DFT results

r2SCAN+rVV10 run on HfO2:Ti (Pca2₁, Ti on 6.25% of cation sites), (111) film at -1% biaxial strain, one quasi-random Hf30Ti2O64 cell, uniform polarization reversal through the tetragonal structure (remark: not checked against measurements; the tetragonal structure is distorted) finished: polarization reversal barrier = 76.6 meV per formula unit, ΔE(reversed − initial), same dopant site occupancy = 0.2 meV per formula unit, spontaneous polarization P_s (half the switched charge along c) = 56.6 μC/cm2, out-of-plane spontaneous polarization = 33.4 μC/cm2
DFT-LDA run on wurtzite AlN with Zn on 8.33% of the cation sites and V on 4.17% of the cation sites, stress-free, one quasi-random Al42Zn4V2N48 cell, uniform polarization reversal through the layered hexagonal structure (remark: not checked against measurements) finished: polarization reversal barrier = 182.7 meV per formula unit, ΔE(reversed − initial), same dopant site occupancy = 3.7 meV per formula unit, spontaneous polarization P_s (half the switched charge along c) = 135.0 μC/cm2
r2SCAN+rVV10 run on Hf0.5Zr0.5O2:Sn (Pca2₁, Sn on 12.5% of cation sites), stress-free, one quasi-random Hf14Zr14Sn4O64 cell, uniform polarization reversal through the tetragonal structure (remark: not checked against measurements; the tetragonal structure is no minimum here, so the path may pass by others) finished: polarization reversal barrier = 57.1 meV per formula unit, ΔE(reversed − initial), same dopant site occupancy = 1.1 meV per formula unit, spontaneous polarization P_s (half the switched charge along c) = 50.2 μC/cm2
HSE06 on r2SCAN+rVV10 geometries run on Pca2₁ ZrO2 with 3.12% Sr on cation sites, compensated by vacancies on 1.56% of O sites, (001) film at -1% biaxial strain, one quasi-random Zr31SrO63 cell, uniform polarization reversal with the polar and spacer layers swapping roles (remark: not checked against measurements) finished: polarization reversal barrier = 45.5 meV per formula unit